Calculated properties

InGaZnO$_4$ with an amorphous structure, O atom (bonded to 2 Ga and 2 Zn; 3.25 Å from the defect) at interstitial H (charge -1; as a hydroxyl; nearest metals Ga at 2.3 Å, Ga at 2.4 Å, Ga at 2.7 Å, Zn at 2.7 Å and Zn at 2.7 Å) by HSE06 on r2SCAN geometries (remark: such values missed their lab check; a learned potential made the glass; the structure isn't a minimum in HSE06; it may ionize in a larger cell; metals trap two of the electrons, and in HSE06 such forms are almost never as stable as charge +1; includes a lasting rearrangement of the glass) => quadrupole coupling C_Q of ¹⁷O -3.33 MHz
alpha-quartz SiO2 (P3221), Au on Si's site, net spin 1 μB at charge 0 and 0 μB at charge -1 by HISS (remark: such values missed their lab check) => vertical emission energy if radiative (electron capture at charge 0) 5.28 eV, vertical photoionization energy (electron release from charge -1) 7.40 eV, vertical emission energy if radiative (hole capture at charge -1) 1.57 eV, vertical photoionization energy (hole release from charge 0) 3.69 eV